With rVV10, we obtain for Na2Mg(CO3)2 (space group R-3) a formation enthalpy of -2.0 eV per atom.